First-principles data

| formula | system | theory | remark | result |
|---|---|---|---|---|
| cubic diamond (C) | interstitial Co diffusion, path: the lowest for long-range travel, charge +1 | DFT-r2SCAN | - | migration barrier 0.81 eV |
| Al substituting for Co at the Σ5 (310)[001] symmetric tilt grain boundary in fluorite CoSi2 | 1.12 solute atoms per nm² | DFT-r2SCAN | a lower structure may exist | shortest Al-Co distance 2.44 Å; shortest Al-Si distance 2.45 Å; Bader charge of the Al solute 2.06 e; expansion normal to the boundary, relative to the clean one 0.03 Å |
| 4H-SiC | pair made of substitutional F on the C site and antisite C on the Si sublattice (F_{C}–C_{Si}), in its lowest form at each charge | DFT-r2SCAN | not checked against measurements | lowest principal value of the elastic dipole (positive if it expands the crystal) (charge 0) -22.6 eV; middle principal value of the elastic dipole (positive if it expands the crystal) (charge 0) 3.4 eV; highest principal value of the elastic dipole (positive if it expands the crystal) (charge 0) 9.7 eV |
| a-InGaZnO4 (low density, 5.24 g/cc) | Zn atom (bonded to 3 O and 1 H; to 4 O without the defect; 1.89 Å from the defect) at an O vacancy holding two H (charge 0; as two H on metals; the missing O was bonded to 2 Ga and 2 Zn; nearest metals Ga at 1.8 Å, Zn at 2.1 Å, Ga at 2.7 Å, Zn at 2.7 Å and Zn at 3.6 Å) | LAK on r2SCAN geometries | such values missed their lab check; a learned potential made the glass; includes a lasting rearrangement of the glass; the sign means little, as η is near 1 | quadrupole coupling C_Q of ⁶⁷Zn -27.6 MHz |